DFT results

- a-InGaZnO₄, O atom (bonded to 2 In and 1 Ga at 1.82 to 2.15 Å), defect-free, melt-quenched sample 4: r2SCAN (remark: such values missed their lab check; a learned potential made the glass) quadrupole coupling C_Q of ¹⁷O 5.00 MHz, field-gradient asymmetry η 0.10